Simulation summary

Crystal, Case, Method, Remark, Result
clean (110) surface of NiAl, "surface Ni atom (bonded to 6 Al and 4 Ni, and to Br of the adsorbate; 0.1 Å below the adsorbate-free surface's top heavy atom; one of 4 alike) beside reacted Br2 (split into 2 × Br (on Al and Ni)), θ = 1.08 nm⁻²", PBEsol ΔSCF on r2SCAN+rVV10 geometries, "its lab check passed, but had no case like this; other products may be lower", "core-level Ni 2p3/2 binding energy (from the Fermi level, calibrated to one measured line) 852.53 eV; core-level Ni 2p3/2 binding-energy shift (relative to the substrate's own line) -0.34 eV"
pristine NiSi(010) in the Pnma setting with b as the smallest lattice parameter, "surface Ni atom (bonded to 6 Si, and to Mo of the adsorbate; 1.3 Å below the adsorbate-free surface's top heavy atom) beside intact adsorbed MoO2Cl2, θ = 0.89 nm⁻²", PBEsol ΔSCF on r2SCAN+rVV10 geometries, "its lab check passed, but had no case like this; the thin slab distorts; the surface is metastable, as it has a lower form; its calibration, in a metal, may not carry over", "core-level Ni 2p3/2 binding energy (from the Fermi level, calibrated to one measured line) 853.47 eV"